With r2SCAN, we obtain for Ba₄Zn₃CdSn₄ (Imm2, orthorhombic) (remark: doubtful: the cell and its end members may not have kept one structure) an energy of mixing from BaZnSn and BaCdSn in the P63/mmc structure of 5.808 meV/atom.
Calculations on Ba₄ZnCd₃Sn₄ (Imm2, orthorhombic) with r2SCAN (remark: doubtful: the cell and its end members may not have kept one structure) yield an energy of mixing from BaZnSn and BaCdSn in the P63/mmc structure of 5.813 meV/atom.